DFT (PBEsol) gives Zr4VFe6Al (P-3m1) a D_calc of 7.57 g cm⁻³, a decomposition energy ΔE_d (compound minus competing phases) of 9 meV atom⁻¹ and a density of states at the Fermi level of 0.74 per eV per atom.
r²SCAN+rVV10 predicts that CsEu2F7 (Fd-3m) has an atomic volume of 17.6 A^3/atom.